GGA-PBEsol run on BaSr in P63/mmc finished: electronic density of states near the Fermi level (within about 0.4 eV) = 1.506 states/eV per atom
GGA-PBEsol run on tetragonal Co2Ni3 in I4/mmm (remark: without LO-TO splitting) finished: ω_max(Γ) = 294 cm^-1
HSE run on orthorhombic ordered Cd0.75Zn0.25Se0.25Te0.75 in Pmm2 finished: calculated maximum bandgap in the neighbourhood of the Fermi energy = 1.501 eV, calculated highest occupied to lowest unoccupied eigenvalue gap = 1.501 eV
r²SCAN+D3(BJ) run on monoclinic TaV5C6 in C2/m finished: volume = 9 Å3/atom
optB86b-vdW run on cubic AlN in F-43m finished: polycrystalline shear modulus in the Voigt-Reuss-Hill approximation = 121.8 GPa, isotropic Young's modulus in the Voigt–Reuss–Hill (VRH) scheme = 303.4 GPa, elastic stiffness constant C11 = 287.8 GPa, elastic stiffness constant C12 = 154.4 GPa, elastic stiffness constant C44 = 182.1 GPa, polycrystalline Poisson's ratio ν (Hill average) = 0.246 [experiment: AlN (P63mc): shear modulus 131 GPa (ceramic, average over several tests, plate impact tests); AlN (hexagonal, P63mc): Young's modulus 310 GPa; AlN (wurtzite, P63mc): Poisson's ratio 0.23 (ceramic)]
GAM run on Ag3Zn6GaB2O12 in I222 (remark: doubtful: it includes the strain energy of another functional's geometry) finished: alloy formation enthalpy from the I-42m parent compounds AgZn2BO4 and AgZn2GaO4 = 12.02 meV/atom
r²SCAN run on tetragonal MnCo3Ga4 in P4/mmm (remark: doubtful) finished: bulk elastic modulus = 145 GPa
PET-OMAD-S (machine-learned potential) run on tetragonal Ca4BiTe2Br in I4/mmm finished: polycrystalline shear modulus in the Voigt-Reuss-Hill approximation = 22.59 GPa, isotropic Young's modulus in the Voigt–Reuss–Hill (VRH) scheme = 56.33 GPa, elastic stiffness constant C11 = 89.05 GPa, elastic stiffness constant C12 = 14.02 GPa, elastic stiffness constant C13 = 14.52 GPa, elastic stiffness constant C33 = 71.19 GPa
optB88-vdW run on Y2Sc4InGaC2 in I4/mmm finished: volume = 20 Å3/atom
DFT-LDA run on tetragonal Ti2In5 in P4/mbm finished: electronic density of states near the Fermi level (within about 0.4 eV) = 0.700 states/eV per atom
M05-2X run on trigonal Li2TiF6 in P-31m finished: calculated maximum bandgap in the neighbourhood of the Fermi energy = 11.00 eV, calculated highest occupied to lowest unoccupied eigenvalue gap = 11.00 eV
HSE run on tetragonal ordered Rb0.8K0.2I in I4/mmm, (001) slab, film thickness 18.1 Å finished: calculated energy band gap = 4.8 eV
MS-PBEl run on trigonal LaAl2C2 in P-3m1, neutral C interstitial (C_i), 30-atom simulation cell finished: electronic density of states near the Fermi level (within about 0.4 eV) = 0.197 states/eV per atom
MGGAC run on rhombohedral In6Sn in R-3, (10-10) slab, film thickness 8.1 Å (remark: doubtful) finished: electron work function = 4.1 eV
r²SCAN run on tetragonal TiTa2Ru5Al2 in P4/mmm, (110) slab, film thickness 8.7 Å finished: mean nearest-neighbour distance = 2.582 Å, film thickness t from the outermost nuclear positions = 6.696 Å, separation of the closest pair of atoms = 2.528 Å
GGA-PBEsol run on monoclinic ordered Ge0.75Si0.25 in P2_1/m, neutral Si vacancy (VSi), biaxial ε_∥ = +2% in (001) ∥ {10-10}_hex of the parent lattice, cell size 32 atoms (remark: doubtful: a label or description may not fit the structure that was computed) finished: avg. 1NN radial relaxation around the defect (+ outward, − inward) = -0.539 Å, largest displacement of a host atom = 2.018 Å
DFT-LDA run on orthorhombic Zr4Zn2ON in Amm2 finished: electronic density of states near the Fermi level (within about 0.4 eV) = 0.502 states/eV per atom
vdW-DF3-opt1 run on rhombohedral Ru5Ni2 in R-3m, (10-11) slab, film thickness 11.4 Å (remark: doubtful: it includes the strain energy of another functional's geometry) finished: surface energy per unit area = 2.9 J m⁻²
DFT-LDA run on tetragonal ordered MgZr0.5Ti0.5 in P4mm, (110) slab, film thickness 10.5 Å (remark: doubtful: it includes the strain energy of another functional's geometry) finished: surface energy per unit area = 1.4 J m⁻²
r²SCAN+D3(BJ)-ATM run on YSc2In3N6 in P4mm, neutral Sc vacancy (site 1 of 2), 48-atom cell, from the pure elements finished: E_form = 9.9 eV
vdW-DF3-opt2 run on monoclinic ordered Hf0.25Zr0.75TiN in Pm, neutral Zr interstitial (Zr_i), 24-atom simulation cell (remark: doubtful: the average over energy may be far from the value at the Fermi level itself, and can even change the other way) finished: electronic density of states near the Fermi level (within about 0.4 eV) = 0.543 states/eV per atom
optB88-vdW run on orthorhombic HfSiC2 in Pmc2_1, neutral Si vacancy (VSi), 32-atom supercell, referenced to the pure elements (remark: doubtful: it includes the strain energy of another functional's geometry) finished: E_form = 4.3 eV
r²SCAN+SOC run on monoclinic Sc4AsSb2Bi in P2/m, neutral Bi antisite on the Sc site (BiSc) (next to 1 As, 2 Bi and 3 Sb), 32-atom simulation cell finished: electronic density of states near the Fermi level (within about 0.4 eV) = 0.190 states/eV per atom
PET-OMat-S (machine-learned potential) run on hexagonal YSc2Al6 in P6/mmm finished: volume = 19 Å3/atom